First-principles data

r2SCAN+rVV10 predicts that the reaction O(g) → O(surface) on O-adsorbed Nb(110) (θ = 6.5 O/nm², initially adsorbate-free surface) (0.92 nm² cell) (remark: this method missed its lab check) has a cumulative average reaction energy up to this coverage, starting from zero of -8.02 eV.
G0W0@ωB97X-D3(BJ)//ωB97X-D3(BJ) gives gaseous Sb(CF3)3 (name: tris(trifluoromethyl)antimony) (remark: not checked against measurements) a binding energy of occupied level 14 counted down from the HOMO, degenerate levels counted once of 40.9 eV.